First-principles data

Within HSE06 hybrid DFT, an interstitial B atom in cubic CeO₂ is found to have a B–O nearest-neighbour bond length for charge +3 of 1.36 Å, a B–O nearest-neighbour bond length for charge +2 of 1.36 Å and a B–O nearest-neighbour bond length for charge +1 of 1.35 Å. Within r2SCAN meta-GGA, B on O's site in B-Nb2O5 (space group C2/c) (on the 8f site with 2 Nb neighbours at a mean 1.94 Å) is found to have a B–O nearest-neighbour bond length for charge +5 of 1.35 Å, a boron displacement from the lattice site in the +5 charge state of 1.84 Å, a B–O nearest-neighbour bond length for charge +4 of 1.37 Å and a boron displacement from the lattice site in the +4 charge state of 1.85 Å.